First-principles data

When the (100) surface of Mg2ZnO3 (space group C2/m) (19.2 Å film) is calculated with PBE, the ionization energy is 5.2 eV.

We ran PBEsol+D3 on a (110) film of N2 O1 Si2 (about 14 Å thick, with As for the outermost N) and found that its ionization energy is 5.4 eV.

When the (010) surface of Ta2O5 (space group Cmmm) (19.5 Å film) is calculated with r2SCAN, the ionization energy is 5.9 eV.

When the (100) surface plane of tetragonal YOCl (space group No. 129) (9.8 Å film) is calculated with LDA, the ionization energy is 6.1 eV.

When the (100) surface plane of Ga1 O4 P1 (space group No. 82) (7.5 Å film) is calculated with MS2, the ionization energy is 8.6 eV.

We ran PBEsol on the (11-20) surface plane of ordered In0.75Al0.25N (space group No. 156) (8.6 Å film) and found that its ionization energy is 5.4 eV.

We ran PBE on the (100) surface plane of S2 Se2 Te1 Zn5 (space group No. 44) (6.0 Å film) and found that its ionization energy is 5.1 eV.

When a sheet of Ge1 Se6 Sn2 (space group No. 162) (1 layer) is calculated with PBE+D3(BJ), the ionization energy is 5.8 eV.